Task: estimate the optB88-vdW result for tetragonal PdZrAs2 [P4/nmm, No. 129].
Answer: DOS within ~0.2 eV of EF 0.584 states/eV per atom

Q: What does MS-PBEl give for orthorhombic Rh5In6 [Immm, No. 71]?
A: The DOS within ~0.4 eV of EF is 0.406 states/eV per atom.

Task: estimate the LAK result for tetragonal LaPd6Bi [P4/mmm, No. 123].
Answer: DOS within ~0.4 eV of EF 0.358 states/eV per atom

Task: estimate the r2SCAN result for triclinic Zn2CuAl2Te6 [P1, No. 1].
Answer: DOS within ~0.4 eV of EF 0.361 states/eV per atom and Zn3Al2Te6–Cu3Al2Te6 mixing energy (R3 endmembers as reference) 16.69 meV/atom

Q: What does PET-OMat-S+D3(BJ) (machine-learned potential) give for monoclinic RbTlCdSe2 [C2/m, No. 12]?
A: The polycrystalline shear modulus in the Voigt-Reuss-Hill approximation is 8.87 GPa, the Young's modulus (Voigt–Reuss–Hill average) is 22.60 GPa, the Poisson's ratio (Voigt–Reuss–Hill average) is 0.275, the longitudinal acoustic velocity (polycrystalline average) is 2.236 km s⁻¹, the transverse elastic wave velocity in the polycrystal is 1.246 km s⁻¹ and the θD from elastic constants is 129.3 K.

Q: What does v2-sregTM give for tetragonal Sr2Ag3In4Sn [P-4m2, No. 115]?
A: The DOS within ~0.4 eV of EF is 0.416 states/eV per atom.

Q: What does r²SCAN+SOC give for the (110) face of tetragonal ScHfAg4 [P4/mmm, No. 123] (9.9 Å slab) (remark: doubtful: it includes the strain energy of another functional's geometry)?
A: The surface energy γ is 1.33 J m⁻².

Q: What does HISS give for the (010) face of orthorhombic Nb3MoRu2 [Cmmm, No. 65] (13.4 Å slab)?
A: The E_vac − EF is 4.55 eV.

Q: What does EAM (force field) give for ZrAgAl [P63/mmc] (remark: doubtful: it relaxed to a cell whose proportions differ from the given one's by over 8%)?
A: The cell volume per atom is 19.5 Å³/atom.

Q: What does r2SCAN give for Ge_{Ga} (site 2 of 6) in monoclinic Ga6AlSb7 [Cm, No. 8] (1 out of 18) (remark: doubtful)?
A: The substitution energy E_sub is 1.17 eV.

Task: estimate the vdW-DF-cx result for the (100) surface of Ca6GaAl [I4/mmm] (10.5 Å film).
Answer: calculated band gap 0.00 eV

Q: What does PBEsol give for Zr6AgIn [Pm-3]?
A: The DOS within ~0.4 eV of EF is 0.956 states/eV per atom.